Computed values

## gas-phase dissociative electron attachment e⁻ + SiMe2(iPr) → SiMe2⁻ + iPr
B2GP-PLYP-D3(BJ)//ωB97X-D3(BJ) results
remark: not checked against measurements
thermochemical threshold energy at 0 K: 1.96 eV

## gas-phase dissociative ionization e⁻ + MoCl5(NHMe) → MoCl5⁺ + NHMe + 2 e⁻
r2SCAN-D4//ωB97X-D3(BJ) results
remark: not checked against measurements
thermochemical threshold energy at 0 K: 10.48 eV

## dissociative (e,2e) reaction of gas-phase MoH$_{2}$F$_{2}$ leading to atomic F and rearranged MoH$_{2}$F⁺
CCSD(T)//ωB97X-D3(BJ) results
remark: not checked against measurements; a ground state's spin is unsure
thermochemical threshold energy at 0 K: 13.52 eV

## gas-phase reaction e + TiOF → TiF + O⁺ + 2e
PBE0-D3(BJ)//ωB97X-D3(BJ) results
remark: not checked against measurements
thermochemical threshold energy at 0 K: 20.38 eV

## gas-phase dissociative electron attachment e⁻ + iPrCpH → C7H9⁻ (SMILES C[CH]C1=CC=CC1) + CH3, parent molecule: 1-isopropylcyclopentadiene
B2GP-PLYP-D3(BJ)//ωB97X-D3(BJ) results
remark: not checked against measurements
thermochemical threshold energy at 0 K: 2.30 eV

## gas-phase DEA reaction TaClBr$_{3}$ + e⁻ → TaClBr$_{2}$ + Br⁻
ωB97M-V//ωB97X-D3(BJ) results
remark: not checked against measurements; a ground state's spin is unsure
thermochemical threshold energy at 0 K: 0.47 eV

## the gas-phase dissociative electron attachment e⁻ + GeCl(OH)3 → GeCl(OH)2⁻ + OH
ωB97M-V//ωB97X-D3(BJ) results
remark: not checked against measurements
thermochemical threshold energy at 0 K: 1.17 eV

## gas-phase dissociative ionization e⁻ + GaMe2(nBu) → GaMe2⁺ + nBu + 2 e⁻
ωB97M-V//ωB97X-D3(BJ) results
remark: not checked against measurements
thermochemical threshold energy at 0 K: 8.96 eV

## gas-phase dissociative ionization e⁻ + AlMe2(OMe) → AlMe(OMe)⁺ + CH3 + 2 e⁻
ωB97M-V//ωB97X-D3(BJ) results
remark: not checked against measurements
thermochemical threshold energy at 0 K: 9.87 eV

## gas-phase dissociative ionization e⁻ + TiCl3(OtBu) → TiCl3 + OtBu⁺ (rearranged) + 2 e⁻
PBE0-D3(BJ)//ωB97X-D3(BJ) results
remark: not checked against measurements
thermochemical threshold energy at 0 K: 10.00 eV

## the gas-phase dissociative electron attachment e⁻ + GaCl(AsH3) → Ga(AsH3)⁻ + Cl
B2GP-PLYP-D3(BJ)//ωB97X-D3(BJ) results
remark: not checked against measurements
thermochemical threshold energy at 0 K: 4.35 eV

## gas-phase dissociative ionization e⁻ + SiF2(NEt2) → SiF2 + NEt2⁺ (rearranged) + 2 e⁻
ωB97M-V//ωB97X-D3(BJ) results
remark: not checked against measurements
thermochemical threshold energy at 0 K: 6.91 eV

## electron-impact cracking of IrI$_{2}$ gas to IrI⁺ + I + 2e⁻
ωB97M-V//ωB97X-D3(BJ) results
remark: not checked against measurements; includes a large, rough spin-orbit shift
thermochemical threshold energy at 0 K: 11.25 eV

## gas-phase dissociative ionization e⁻ + BHEt2 → BHEt⁺ + C2H5 + 2 e⁻
ωB97M-V//ωB97X-D3(BJ) results
remark: not checked against measurements
thermochemical threshold energy at 0 K: 11.07 eV

## gas-phase ion-pair dissociation e⁻ + O$_{2}$CH → CO$_{2}$⁺ + H⁻ + e⁻, parent molecule: the neutral radical of the formato ligand
PBE0-D3(BJ)//ωB97X-D3(BJ) results
remark: not checked against measurements
thermochemical threshold energy at 0 K: 12.60 eV

## process e⁻ + GeCl$_{2}$(NH$_{3}$) → GeCl$_{2}$⁻ + NH$_{3}$ (DEA, gas phase)
PBE0-D3(BJ)//ωB97X-D3(BJ) results
remark: not checked against measurements
thermochemical threshold energy at 0 K: -0.59 eV